{"formula": "ditantalum pentoxide", "sg": "Cmmm", "case": "molybdenum-on-tantalum substitution, 1 in 8", "xc": "PW91", "remark": "doubtful: it includes the strain energy of another functional's geometry", "substitution energy [eV]": 3.70}
{"formula": "Th₂SbO₂I", "sg": "P4mm", "case": "tellurium-on-iodine substitution, 1 in 4", "xc": "PET-MAD-S 1.6 (machine-learned potential)", "substitution energy [eV]": 0.36}
{"formula": "Hf3Ti2N5", "sg": "C2/m", "case": "C substituting for N (site 1 of 3), 1 in 15", "xc": "SevenNet-0 (machine-learned potential)", "substitution energy [eV]": 1.42}
{"formula": "GeSb2SeTe3", "case": "Sn substituting for Sb (site 2 of 2) in a sheet, under +1% of biaxial strain in its plane, 1 in 8", "xc": "DFT (PBE)", "remark": "doubtful: it includes the strain energy of another functional's geometry", "substitution energy [eV]": -0.20}
{"formula": "TaSiC₂", "sg": "P3m1", "case": "arsenic-on-carbon substitution (next to 3 Si and 1 Ta), 1 in 18", "xc": "DFT (PBEsol)", "remark": "doubtful: it includes the strain energy of another functional's geometry", "substitution energy [eV]": 0.05}
{"formula": "yttrium scandium indium nitride Y₂ScInN₄", "sg": "P2/m", "case": "zirconium-on-yttrium substitution (site 1 of 2), 1 in 8", "xc": "vdW-DF", "remark": "doubtful: it includes the strain energy of another functional's geometry", "substitution energy [eV]": 0.38}
{"formula": "AlB2-type HfB2", "sg": "P6/mmm", "case": "N substituting for B, 1 in 16", "xc": "DFT (PBEsol)", "substitution energy [eV]": 3.45}
{"formula": "hafnium zirconium titanium sulfide HfZrTi₂S₈", "sg": "Pm", "case": "copper-on-titanium substitution (site 1 of 2), 1 in 4", "xc": "DFT (PBE)", "remark": "doubtful: it includes the strain energy of another functional's geometry", "substitution energy [eV]": 5.27}
{"formula": "hafnium tin sulfide HfSnS₄", "sg": "P3m1", "case": "selenium-on-sulfur substitution (site 2 of 4), 1 in 16", "xc": "PBE+D3(BJ)", "substitution energy [eV]": 0.32}
{"formula": "niobium nickel silicide NbNiSi", "sg": "F4̄3m", "case": "tantalum-on-niobium substitution, 1 in 8", "xc": "MACE-MPA-0 (machine-learned potential)", "substitution energy [eV]": 0.13}
{"formula": "Si5C2Ge3", "sg": "C2", "case": "Sn substituting for Ge (site 1 of 2), 1 in 9", "xc": "LAK", "remark": "doubtful: it includes the strain energy of another functional's geometry", "substitution energy [eV]": 0.53}
{"formula": "2H-WS2", "sg": "P63/mmc", "case": "Sb substituting for S, under +2.4% of biaxial strain in the (0001) plane, 1 in 16", "xc": "PET-OMat-S+D3(BJ) (machine-learned potential)", "substitution energy [eV]": 2.20}
{"formula": "Pb5SeTe4", "sg": "Fmmm", "case": "Ag substituting for Pb (next to 4 Se and 2 Te), 1 in 15", "xc": "PET-OMat-S (machine-learned potential)", "remark": "doubtful", "substitution energy [eV]": 1.16}
{"formula": "SnSi2Ge3", "sg": "P3m1", "case": "Al substituting for Sn, 1 in 4", "xc": "r2SCAN meta-GGA", "remark": "doubtful: it includes the strain energy of another functional's geometry", "substitution energy [eV]": -0.37}
{"formula": "Ti₄Co₄SbAs₃", "sg": "P4̄3m", "case": "scandium-on-titanium substitution (site 1 of 2), 1 in 8", "xc": "r2SCAN+SOC", "remark": "doubtful: it includes the strain energy of another functional's geometry", "substitution energy [eV]": 0.49}
{"formula": "indium aluminum antimonide InAl₂Sb₃", "sg": "P1", "case": "germanium-on-aluminum substitution (site 4 of 4), 1 in 8", "xc": "DFT (PBE)", "substitution energy [eV]": 0.92}
{"formula": "Sc₂CuS₃Se", "sg": "P6̄m2", "case": "antimony-on-selenium substitution, 1 in 4", "xc": "PET-OMat-S (machine-learned potential)", "remark": "doubtful: it includes the strain energy of another functional's geometry", "substitution energy [eV]": 2.44}
{"formula": "crednerite CuMnO₂", "case": "cadmium-on-manganese substitution, 1 in 9", "xc": "DFT-LDA", "remark": "not the ground state; doubtful: it includes the strain energy of another functional's geometry", "substitution energy [eV]": 0.80}
{"formula": "Ga₃PAs₂", "sg": "Imm2", "case": "selenium-on-phosphorus substitution, 1 in 5", "xc": "DFT (PBEsol)", "remark": "doubtful", "substitution energy [eV]": 0.60}
{"formula": "indium aluminum oxide InAlO₃", "sg": "P6₃/mmc", "case": "phosphorus-on-oxygen substitution (4-fold site), 1 in 18", "xc": "r2SCAN meta-GGA", "substitution energy [eV]": 7.76}
{"formula": "rock-salt zirconium(III) nitride", "sg": "Fm3̄m", "case": "phosphorus-on-nitrogen substitution, 1 in 16", "xc": "SevenNet-0 (machine-learned potential)", "substitution energy [eV]": 2.51}
{"formula": "lead germanide PbGe", "sg": "F4̄3m", "case": "arsenic-on-germanium substitution, 1 in 16", "xc": "rev-vdW-DF2", "substitution energy [eV]": -0.18}
{"formula": "vanadium metal", "sg": "Im3̄m", "case": "substitutional tantalum, 1 in 32", "xc": "DFT-LDA", "remark": "doubtful: it includes the strain energy of another functional's geometry", "substitution energy [eV]": 0.26}
{"formula": "K2TaNbO6", "sg": "Fm-3m", "case": "Ca substituting for K, 1 in 6", "xc": "DFT (PBEsol)", "remark": "doubtful: it includes the strain energy of another functional's geometry", "substitution energy [eV]": -1.87}
{"formula": "WMoS3Se", "sg": "R3m", "case": "Br substituting for Se, under -1.5% of biaxial strain in the (0001) plane (on the ordered crystal's own axes), 1 in 4", "xc": "DFT-LDA", "remark": "doubtful: it includes the strain energy of another functional's geometry", "substitution energy [eV]": 0.61}
{"formula": "indium aluminum phosphide In₄AlP₅", "sg": "I4̄", "case": "tellurium-on-phosphorus substitution (next to 4 In), 1 in 15", "xc": "WC", "remark": "doubtful: it includes the strain energy of another functional's geometry", "substitution energy [eV]": 0.99}
{"formula": "YIr2Si2", "sg": "I4/mmm", "case": "Ge substituting for Si, 1 in 10", "xc": "r2SCAN+SOC", "remark": "doubtful: it includes the strain energy of another functional's geometry", "substitution energy [eV]": 0.83}
{"formula": "indium monophosphide", "case": "antimony-on-phosphorus substitution, 1 in 16", "xc": "PET-OMat-S+D3(BJ) (machine-learned potential)", "substitution energy [eV]": 0.59}
{"formula": "CdZn₃SO₃", "sg": "Pm", "case": "gallium-on-cadmium substitution, under +1.5% of biaxial strain in the (001) plane (on the ordered crystal's own axes), 1 in 4", "xc": "DFT (PBEsol)", "substitution energy [eV]": -0.82}
{"formula": "Al₂AsP", "sg": "P4̄m2", "case": "tin-on-phosphorus substitution, 1 in 8", "xc": "DFT (PBE)", "remark": "doubtful: it includes the strain energy of another functional's geometry", "substitution energy [eV]": 2.75}
{"formula": "indium gallium selenide InGaSe₂", "case": "cadmium-on-indium substitution in a sheet, 1 in 9", "xc": "r2SCAN+rVV10", "remark": "doubtful: it includes the strain energy of another functional's geometry", "substitution energy [eV]": 1.28}
{"formula": "Pd₄GeSi", "sg": "P6̄", "case": "arsenic-on-germanium substitution (site 3 of 3), 1 in 6", "xc": "DFT (PBE)", "substitution energy [eV]": 0.37}